Crystal, Space group, Functional, Result
Mg3WN4, Pmn21, Boltzmann equation in the hybrid HSE06, "off-diagonal share of the phonon thermal conductivity at 300 K calculated with HSE06 0.67 %; max-to-min anisotropy ratio of the phonon thermal conductivity at 300 K from HSE06 BTE calculations 1.29; phonon thermal conductivity κ_ph in the direction where it is lowest, from the Boltzmann equation with HSE06 at 300 K 30.37 W/(m·K); mode-averaged phonon linewidth normalized by frequency at 300 K with the HSE06 hybrid functional 0.7 %; average lattice thermal conductivity at 300 K from the Boltzmann transport equation (HSE06) 35.53 W/(m·K)"
CuCd2(PO4)2, P-1, Boltzmann equation in the hybrid HSE06, off-diagonal share of the phonon thermal conductivity at 300 K calculated with HSE06 5.78 %; mode-averaged phonon linewidth normalized by frequency at 300 K with the HSE06 hybrid functional 2.4 %